First-principles data

- excess W atom in non-crystalline GeS2, for q = +3, averaged over cells with only the lowest-energy site of each counted: r²SCAN (remark: this method missed its lab check; a learned potential made the glass; charge or spin leaves the guest in some cells; the guest binds to a flaw of the glass in some cells) distance between W and the closest atom 2.16 Å